Calculated properties

## single I_Si defect in the first atomic layer of TiSi(210) (Si/Ti termination), axes b < c < a, I relaxes off the site
rev-vdW-DF2 results
remark: this method missed its lab check on pure metals
incorporation energy of I in place of Si (I supplied by gaseous HI minus ½ H2, displaced atom going to crystalline Si): -0.75 eV
solute segregation energy (zero at the corresponding site 5.0 Å deep, negative where this site is more stable): -4.36 eV

## aqueous-phase deprotonation reaction [Ce(NO3)(H2O)7]²⁺ → [Ce(NO3)(OH)(H2O)6]⁺ + H⁺, ligand, in any protonation state: nitrate
ωB97M-V/C-PCM//B3LYP-D4 with no outer waters and a literature proton hydration energy results
remark: the same calculation in ωB97M-V/SMD missed its lab check
−log Ka at 25 °C: 1.3

## Ga-Zn-O in the amorphous phase (Ga:Zn at. ratio 2:1), Zn atom (bonded to 4 O; 2.47 Å from the defect) at interstitial H (charge +1; as a hydroxyl; nearest metals Ga at 2.4 Å, Ga at 2.5 Å, Zn at 2.5 Å, Ga at 2.6 Å and Ga at 3.4 Å)
r²SCAN results
remark: such values missed their lab check; a learned potential made the glass; includes a lasting rearrangement of the glass
QCC C_Q for Zn-67: -16.9 MHz
EFG asymmetry parameter η: 0.53

## second intermediate in the aqueous cleavage of the Hf-O bond of Hf(OH)3-OTi(OH)3 (a cluster model of doped or mixed HfO2) by H3PO4, 3 further explicit waters, etchant at 1 mol/L, a path on which the metal first binds the new group; at this point: with the bond whole and a new group other than water on the metal
ωB97M-V/SMD//B3LYP-D4 results
Wiberg bond index of the Hf–O bond to the leaving group: 0.52

## elementary step *ZnF → *Zn + *F on Pt(111)
harmonic transition-state theory on RPBE//rev-vdW-DF2 results
log10(kf/s⁻¹) at 200 °C: -3.8
log10(kf/s⁻¹) at 300 °C: -1.1
log10(kf/s⁻¹) at 400 °C: 0.8
lg(k_rev/s⁻¹) at 300 °C, site-normalised, unit coverages: 11.8

## Al(C2H5)2* + CuCl* → Al(C2H5)2Cl* + Cu* reaction on η2-phase CuAl(001) (Al/Cu-terminated, b < c < a)
rev-vdW-DF2 results
remark: this method missed its lab check; the path's real top is probably higher; only an estimate, as no saddle converged
activation energy Ea (reference: reactants adsorbed separately): 0.58 eV

## cubic IrAl (space group No. 221), vacancy-mediated migration of tantalum, on Ir's site, paired with a vacancy of Ir
r²SCAN results
remark: not checked against measurements; the ideal crystal is unstable in this method; an upper bound; activation energies built on it missed their lab check
barrier to long-range 3D migration: 5.05 eV
highest saddle-point energy for solute jumps, relative to the most stable solute–vacancy pair: 3.16 eV

## vapor-phase conversion of In(CH3)3 and GeH4 into InH(CH3)2 and GeH3CH3 by exchange of ligands
transition-state theory with Eckart tunneling on CCSD(T)//ωB97X-D3(BJ) results
remark: not checked against measurements; its basis overbinds saddles with such heavy atoms, so the barrier is probably too low
log10 rate constant (cm3 molecule-1 s-1, 100 °C, high-P limit): -33.6
log10 rate constant (cm3 molecule-1 s-1, 200 °C, high-P limit): -29.4
log10 rate constant (cm3 molecule-1 s-1, 300 °C, high-P limit): -26.7
log10 rate constant (cm3 molecule-1 s-1, 400 °C, high-P limit): -24.7

## rhombohedral LaAlO3 (space group R-3c), Si on O's site
DD-RSH-CAM results
remark: r2SCAN misplaces the host's 4f levels; an unsure finite-size correction; the host's gap may be too wide
ε(6+/4+) − Ev: 3.49 eV
Ec − ε(6+/4+): 2.93 eV

## reaction Cl2* → 2 Cl* on Si-terminated C49-TiSi2(021) (axes a < c < b)
RPBE//rev-vdW-DF2 results
remark: no saddle, as the path falls straight to the products; a reactant or product has no intact minimum
E_max of the proposed path vs. gas-phase reactant: 0.13 eV

## adsorbed SiHCl2 on dmap-precovered (1.9 nm⁻²) Ni/Si-terminated NiSi(111), 1.54 nm² cell, dmap: 1-dimethylamino-2-propoxide
rev-vdW-DF2 results
remark: the layer has a lower arrangement that the search missed
net adsorbate charge (Bader partitioning of the electron density): -0.46 e
adsorption-induced work function change: 0.87 eV
highest harmonic vibrational frequency of the adsorbate: 2150 cm⁻¹

## uncovered (110) face of molybdenum, band of the antisymmetric Mo-O stretch of O bonded to C and three Mo (one mode per cell) at the reacting site before the step OMe* → O* + CH3* (earlier: OMe is adsorbed alone), 1.1 nm² cell
rev-vdW-DF2 results
mean length of the bonds involved in the stretch: 2.218 Å

## CuAu-type In0.5Ga0.5As, nearest-neighbor H_{i}–C_{As} pair, In and Ga in alternate (001) planes (the real alloy is mostly random), charge 0, Cs symmetry, local vibrational mode: the 6th highest of 6
r²SCAN results
remark: the structure may be metastable in r2SCAN
fractional contribution of the defect's carbon atom to the kinetic energy of the mode: 0.83
fractional contribution of the defect's hydrogen atom to the kinetic energy of the mode: 0.07
fraction of the mode's kinetic energy on a Ga atom 2.01 Å from the defect's C atom: 0.04
proportion of the vibrational mode's kinetic energy carried by an In neighbour 2.21 Å away from the C of the defect (greater share of 2 such neighbours): 0.02
fraction of the mode's kinetic energy on an In atom 2.21 Å from the defect's C (smaller fraction of 2 such atoms): 0.02
vibration angle of the defect's C atom with respect to the c-axis: 49 deg

## (101) surface of α-cristobalite SiO2 with a single-silanol density of 4.9 nm⁻², surface O atom (bonded to Si, and to La of the adsorbate; level with the adsorbate-free surface's top heavy atom) beside the adsorbed product of the step O-La(C5H5)2* + O3 → O-La(C5H5)(C5H5O3)* (earlier: LaCp3 binds at O-H and loses Cp as CpH), coverage 0.61 per nm²
r2SCAN ΔSCF on r2SCAN+rVV10 geometries results
remark: its lab check passed, but had no case like this; the product may have lower forms
O 1s binding energy (referenced to the vacuum level of the adsorbate-free surface, calibrated to one measured line): 535.68 eV
ΔEB(O 1s) relative to the substrate line: -2.29 eV
O 1s initial-state shift vs. the substrate line: -1.56 eV
relaxation contribution to the O 1s chemical shift with respect to the substrate peak: -0.73 eV

## Mg-doped SiGe (F-43m, 6.25% of Si sites substituted, 1.5×10²¹ cm⁻³), ordered alloy, periodic array of neutral dopants, at the undoped r2SCAN lattice, no spin-orbit coupling
r²SCAN results
remark: not checked against measurements
Fermi energy below the valence band edge for jellium doping of the pure host to the same hole density: 0.668 eV

## (2×2)-O_fcc/Ir(111) at θ_O = 0.25, Ga atom (in Cl2Ga; bonded to 2 Cl, and to 2 Ir of the surface) of reacted GaCl3 (split into Cl2Ga (on Ir) and Cl (on Ir)), coverage 0.98 per nm²
RPBE ΔSCF on r2SCAN+rVV10 geometries results
remark: its lab check passed, but had no case like this; its calibration, in a metal, may not carry over; other products may be lower
Ga 2p3/2 core-level binding energy (CLBE, Fermi-level reference, aligned to one measured peak): 1116.74 eV

## ZrO2 (Pca2₁) doped with Sn at 6.25% of the cation sublattice, (001) film at +2% biaxial strain, one quasi-random Zr30Sn2O64 cell, single domain, axis 1 the long one and 3 along the polarization as counted from fluorite
LDA results
remark: not checked against measurements
elastic modulus C11: 258 GPa
elastic modulus C22: 357 GPa
elastic modulus C33: 332 GPa
elastic modulus C23: 106 GPa
elastic modulus C13: 71 GPa
elastic modulus C12: 80 GPa

## rock-salt MgO, nearest-neighbor Ti_{Mg}–B_{Mg} pair, charge +1, spin 1, about C1 symmetry, nucleus: Ti with 6 O at 2.08 to 2.25 Å, part of the defect and with the most spin
PBEsol on HSE06 geometries results
remark: transition-metal guests' couplings missed their lab check; much of the isotropic part may be the PAW potential's error; the orbital term is left out, and may be large
⁴⁷Ti isotropic hyperfine coupling constant: 25.9 MHz

## clean TiN(100) after replacing N with 3 F at 1.4 nm⁻², recoil ejection of TiF2 from the surface, kick along the outward normal to the group TiF2 as a whole with ligands that it shared with its neighbours, which has 4 Ti-N and 4 F-Ti bonds to the surface and whose Ti lies 1.79 Å below the highest atom, 0.71 nm² cell at 0 K
r²SCAN results
mean length of its Ti-N bonds to the surface before the kick: 2.11 Å
mean length of its F-Ti bonds to the surface before the kick: 2.29 Å
mean Ti–F bond distance within the group prior to the kick: 2.06 Å
net Bader (AIM) charge on the group in the pre-recoil state: 0.41 e
QTAIM charge of the kicked Ti atom prior to the kick: 1.96 e
avg. Bader charge (bonded N neighbors, pre-kick): -1.71 e

## amorphous Si3N4 with 4.3 F and 4.3 NH per nm², etch step (*N)2SiF2 + Cl(g) → (*N)SiClF2 + *N• (Cl• breaking the Si-N back bond, from the Si side; once the site has reacted with 1 HF), at a site where one Si atom starts bonded to F at 1.58, F at 1.58, N at 1.73, N at 1.74 Å, 1.16 nm² cell
rev-vdW-DF2//r2SCAN+rVV10 results
remark: not checked against measurements; one patch of a glass that a learned potential made; one site of one small amorphous model; the surface is metastable, as it has a lower form; without the halogen atom's spin-orbit coupling
adsorption energy of the reactant in the initial state, negative when bound: -1.04 eV
reaction energy relative to the separated reactants, at the most favorable site found: -0.77 eV

## In-Zn-O in the amorphous phase (In:Zn at. ratio 1:1), O atom (bonded to 1 In and 3 Zn; 3.33 Å from the defect) at an O vacancy (charge 0; the missing O was bonded to 1 In and 2 Zn; nearest metals Zn at 1.4 Å, Zn at 1.7 Å, In at 1.9 Å, Zn at 3.4 Å and Zn at 3.5 Å)
LAK on r2SCAN geometries results
remark: such values missed their lab check; a learned potential made the glass; the sign means little, as η is near 1
¹⁷O QCC (C_Q): 2.56 MHz

## monolayer SnSSe on monolayer ZrSe2, S-Sn-Se from the bottom, in AbC AbC stacking, sites lettered from the bottom, anions in capitals, strained to a common lattice
r2SCAN+rVV10 results
remark: not checked against measurements
zone-center VBM energy with the top-side vacuum level set to zero: -5.700 eV
contribution of layer 1 from the bottom to the valence band maximum: 100 %
contribution of layer 2 from the bottom to the valence band maximum: 0.00 %
conduction band minimum at M relative to the top vacuum level: -5.161 eV
contribution of layer 1 from the bottom to the conduction band minimum: 31 %
contribution of layer 2 from the bottom to the conduction band minimum: 69 %

## HCN(ads) → CN(ads) + H(ads) on Al-terminated Ni2Al3(10-11)
harmonic transition-state theory on RPBE//rev-vdW-DF2 results
log10(kf/s⁻¹) at 200 °C: -0.3
log10(kf/s⁻¹) at 300 °C: 2.1
log10(kf/s⁻¹) at 400 °C: 3.8
lg(k_rev/s⁻¹) at 300 °C, site-normalised, unit coverages: 5.3
log10 of the reaction probability per gas-surface collision at 300 °C: -0.4

## zincite (ZnO), Bi_{Zn} defect, charge +2, spin 1/2, about C3v symmetry, nucleus: Zn with 4 O at 1.93 to 2.08 Å, 2.08 Å from the atom with the most spin, mean of 3 alike
HSE06 results
remark: the isotropic part lacks core polarization
principal component of A(⁶⁷Zn) with the smallest absolute value: -3.25 MHz
⁶⁷Zn principal hyperfine coupling constant (intermediate in magnitude): -4.39 MHz
⁶⁷Zn principal hyperfine coupling constant (largest in magnitude): -4.43 MHz

## ferroelectric orthorhombic HfO2, nearest-neighbor Sc_{Hf}–Mg_{Hf} pair, charge 0, spin 1/2, about C1 symmetry, nucleus: Hf with 7 O at 2.03 to 2.26 Å, 4.61 Å from the atom with the most spin
PBEsol on HSE06 geometries results
remark: a lower, rearranged state exists; the electron may be partly the host's own
site spin magnetisation (Voronoi-cell integration): 0.001 electrons

## a single O adatom on bare NiAl(110)
RPBE results
remark: not checked against measurements
adatom adsorption energy E_ads (gas-phase atom as zero, negative if bound): -5.585 eV

## C-site B complexed with H in the vicinity of the interface between SiO2 and basal-plane 4H-SiC, 1.3 Å into the 4H-SiC from interface 1, the Si face, (0001), of 4H-SiC against SiO2
r²SCAN results
remark: one site in one model; shallow levels aren't counted; its depth differs with its charge
energetically favored charge state across the whole 4H-SiC bandgap: 0.00 e

## fluorine-terminated β-phase Ga2O3(010), terminal F 2.9 nm⁻², bridging F 8.7 nm⁻², etch step *GaF3 + *O + HF(g) + H2O(g) → *GaF3-F + *O-H + H2O(g) (HF splitting its H-F bond over GaF3 and O, with H2O as the proton's relay), 1.37 nm² cell
r2SCAN+rVV10 results
remark: the surface is metastable, as it has a lower form
HOMO level of the slab before the etch step (E_vac = 0): -8.95 eV
lowest unoccupied level of the slab relative to the vacuum level before reaction: -5.68 eV
highest occupied energy level of the slab relative to vacuum after the reaction step and removal of any gaseous product: -9.42 eV
vacuum-referenced energy of the slab's lowest unoccupied state after reaction and desorption of any volatile product: -6.09 eV

## wurtzite ZnO with Sc on 8.33% of the cation sites and compensating vacancies on 4.17% of the cation sites, stress-free, one quasi-random Zn42Sc4O48 cell, single domain
PBEsol results
remark: not checked against measurements
elastic modulus C11: 178 GPa
elastic modulus C12: 111 GPa
elastic modulus C13: 89 GPa
elastic modulus C33: 120 GPa
elastic modulus C44: 35 GPa

## uncovered (0001) face of ruthenium, C atom (in C5H4; bonded to H and 2 C, and to Ru of the surface; C-C 1.47 to 1.48 Å, C-surface Ru 2.10 Å; one of 2 alike) of the adsorbed product of the step C5H5* → C5H4* + H* (earlier: Cp is adsorbed alone), coverage 0.99 per nm²
RPBE ΔSCF on r2SCAN+rVV10 geometries results
remark: not checked against measurements; the product may have lower forms
core-level C 1s binding-energy shift (relative to C bonded to H and 2 C in gaseous CpH, C-C 1.35 to 1.46 Å, after adding the adsorbate-free surface's work function): -1.69 eV

## amorphous multicomponent oxide with In, Ga and Zn cations in a mole ratio of 1:3:2, O atom (bonded to 1 In, 1 Ga and 1 Zn at 1.84 to 2.15 Å), defect-free, quenched sample 6
LAK on r2SCAN geometries results
remark: such values missed their lab check; a learned potential made the glass
¹⁷O QCC (C_Q): 3.69 MHz

## (0001) surface of fluorinated α-Al2O3, 10.2 F atoms/nm², ligand transfer F* + SiCl4 → Cl* + SiFCl3, which hands Cl to a top Al atom (originally bonded to 2 O and 2 F; already with 1 Cl in place of as many F), 1.37 nm² cell
r2SCAN+rVV10 results
remark: other bonds change too; the product has a lower form; the starting surface has a lower form
zero-point vibrational energy correction to the overall reaction energy, separated reactants to separated products: 0.01 eV